DFT results

RPBE ΔSCF on r2SCAN+rVV10 geometries gives an N atom (in N2; bonded to N) of reacted N2O (split into N2 (on Cu) and O (on Cu)) on bare Cu(100) (coverage 0.99 per nm²) (remark: other products may be lower) a core-level N 1s binding energy (from the Fermi level, calibrated to one measured line) of 399.48 eV.
PBEsol ΔSCF on r2SCAN+rVV10 geometries predicts that a surface N atom (bonded to 4 Si; 1.9 Å below the adsorbate-free surface's top heavy atom; one of 3 alike) beside intact adsorbed EtOH on bare β-Si3N4(10-10) (coverage 0.76 per nm²) (remark: its lab check passed, but had no case like this; a bond of the surface opens) has a core-level N 1s binding energy (from the vacuum level of the adsorbate-free surface, calibrated to one measured line) of 404.23 eV and a core-level N 1s binding-energy shift (relative to the substrate's own line) of 0.57 eV.
PBEsol ΔSCF on r2SCAN+rVV10 geometries gives an N atom (in C12H29N3Ta; bonded to C and Ta, and to Ti of the surface) of the adsorbed product of the step Ta(NtBu)(NEt2)3 → Ta(NtBu)(NEt2)2* + NEt2* on clean TiN(100) surface (surface coverage 0.86 nm⁻²) (remark: its lab check passed, but had no case like this; the product may have lower forms; the hole is probably overscreened in this small cell) a core-level N 1s binding energy (from the Fermi level, calibrated to one measured line) of 397.62 eV and a core-level N 1s binding-energy shift (relative to the substrate's own line) of 0.19 eV.
r2SCAN ΔSCF on r2SCAN+rVV10 geometries predicts that an N atom (in C2H6N; bonded to 2 C, and to 2 Co of the surface) of the adsorbed product of the step Ti(NMe2)4 → Ti(NMe2)3* + NMe2* on uncovered (0001) face of cobalt (surface coverage 1.19 nm⁻²) (remark: its lab check passed, but had no case like this; the product may have lower forms) has a core-level N 1s binding energy (from the Fermi level, calibrated to one measured line) of 397.97 eV.
r2SCAN ΔSCF on r2SCAN+rVV10 geometries predicts that a surface N atom (bonded to H and 3 Ga; level with the adsorbate-free surface's top heavy atom) beside reacted H2O (split into OH (on Ga) and H (on N)) on clean GaN(10-10) surface (surface coverage 1.01 nm⁻²) (remark: its lab check passed, but had no case like this; other products may be lower) has a core-level N 1s binding energy (from the vacuum level of the adsorbate-free surface, calibrated to one measured line) of 402.70 eV, a core-level N 1s binding-energy shift (relative to the substrate's own line) of 0.91 eV, an initial-state part of the N 1s shift (relative to the substrate's own line) of 0.13 eV and a final-state (screening) part of the N 1s shift (relative to the substrate's own line) of 0.78 eV.
r2SCAN ΔSCF on r2SCAN+rVV10 geometries gives an N atom (in C6H18N3Sn; bonded to 2 C and Sn) of reacted Sn(NMe2)4 (split into C6H18N3Sn (on In) and C2H6N (on P)) on clean InP(110) surface (surface coverage 0.68 nm⁻²) (remark: its lab check passed, but had no case like this; other products may be lower) a core-level N 1s binding energy (from the vacuum level of the adsorbate-free surface, calibrated to one measured line) of 402.23 eV.
HSE06 ΔSCF on r2SCAN+rVV10 geometries gives an N atom (in C6H18HfN3; bonded to 2 C and Hf; one of 2 alike) of the adsorbed product of the step O-H* + Hf(NMe2)4 → O-Hf(NMe2)3* + HNMe2 on hydroxylated monoclinic ZrO2(001), with 7.5 bridging OH per nm² (coverage 0.93 per nm²) (remark: its lab check passed, but had no case like this; the product may have lower forms) a core-level N 1s binding energy (from the vacuum level of the adsorbate-free surface, calibrated to one measured line) of 402.33 eV.
HSE06 ΔSCF on r2SCAN+rVV10 geometries predicts that an N atom (bonded to 3 C; one of 2 alike) of intact adsorbed 1,3-dimethylimidazol-2-ylidene on amorphous SiO2 surface at a coverage of 4.1 F atoms per nm² (surface coverage 0.69 nm⁻²) (remark: its lab check passed, but had no case like this; one small patch, and a learned potential made the glass; the surface is metastable, as it has a lower form) has a core-level N 1s binding energy (from the vacuum level of the adsorbate-free surface, calibrated to one measured line) of 407.35 eV.